First-principles data

orthorhombic AmFeO3 (Pnma, No. 62) | r2SCAN+U | mean atoms-in-molecules (AIM) charge on Fe: 1.88 e | mean atoms-in-molecules (AIM) charge on Am: 2.09 e | mean atoms-in-molecules (AIM) charge on O: -1.32 e
monoclinic PtCa3Si3 (C2/m, No. 12) | DFT-r2SCAN | E_form: -0.79 eV atom⁻¹
monoclinic Ga2Pt2Sc (P21/m, No. 11) | DFT-r2SCAN | dip position in the reflection spectrum: 610 nm | reflectance at the dip minimum: 45 %
VI2 (R-3m) | r2SCAN+U+rVV10 | maximum local spin magnetic moment μ_spin within a sphere: 2.69 Bohr magnetons